DFT results

Ge1 H1 Rh1 Sr1 (P4/nmm)
functional: HSE06
computed E_g: 0.00 eV

As1 Ga1 Ni6 (P4/mmm)
functional: r2SCAN
D(E_F): 0.55 per eV per atom

Cr4 Ga1 Te8 (F-43m)
functional: r²SCAN+rVV10
logarithmic derivative of the magnetic moment with respect to volume: 0.59
bulk modulus of elasticity: 43.0 GPa

Al4 Ca1 Se7 (Pmn2_1)
functional: r²SCAN+rVV10
energy offset between the first and second valence bands: 0.00 eV

Pd1 Se3 Sn1 (C2/m)
functional: r²SCAN+rVV10
elastic constant C11: 32.7 GPa
elastic constant C12: 11.6 GPa
elastic constant C13: 13.5 GPa
elastic constant C22: 120 GPa
elastic constant C23: 21.2 GPa
elastic constant C33: 37.7 GPa

Cl12 Cs3 Pb4 (Im-3)
functional: r²SCAN+rVV10
computed SOC-corrected band gap: 0.00 eV

Co1 O12 Ru2 Sr6 (C2/m)
functional: r²SCAN+U shifted to the HSE06 gap
refractive index extrapolated to infinite wavelength: 2.43
high-frequency dielectric constant: 5.90
n at 589 nm: 3.01
static electronic birefringence: 0.262
589 nm birefringence: 1.544
direct absorption edge (α = 1 μm⁻¹): 1.76 eV

C8H12MgN2O8 (P2_1/c)
functional: r²SCAN+rVV10
electron effective mass along the b axis: 3.1 m_e
conduction-band effective mass at 4° from the c axis: 4.0 m_e
m_n* at 4° to the bc-plane normal: 23 m_e

Al2 In3 Zr3 (P-62m)
functional: r2SCAN
Zr-4d N(E_F) per eV per Zr atom: 0.95
In-5s N(E_F) per eV per In atom: 0.013
In-5p N(E_F) per eV per In atom: 0.11
Al-3p N(E_F) per eV per Al atom: 0.14

Br1 I5 Pa1 Rb2 (I4mm)
functional: r²SCAN+rVV10
NN Pa–Br separation: 2.77 Å
NN Pa–I separation: 3.00 Å
NN Rb–I separation: 4.07 Å

Na5 Pu1 S5 (C2/m)
functional: r2SCAN
average volume per atom: 24.2 Å^3/atom

Al1 Ca1 Pt1 Sr1 (R3m)
functional: r²SCAN+rVV10
shear modulus μ: 7.1 GPa
E-modulus: 19.7 GPa
Poisson coefficient: 0.39
volumetric mass density: 4.65 g/cc
bulk modulus of elasticity: 25.7 GPa
elastic anisotropy (universal index): 2.0